DFT results

formula  case  functional  remark  built-in potential Vbi (n-type Schottky barrier at the top electrode minus that at the bottom, at D = 0) [V]
short-circuited TiN(111)/Hf0.5Zr0.5O2(001)/TiN(111) capacitor with a polar Pca2_1 film and N-terminated electrodes  8 cation planes thick, ordered alloy, rock-salt TiN strained to fit the film, abrupt single-domain model, polarization counted from cubic fluorite, with 1/2 O added for each outermost cation at its top interface  RPBE on r2SCAN+rVV10 geometries  not checked against measurements; an electrode reconstructed; such voltages were far off in lab checks, mostly with the wrong sign  -0.34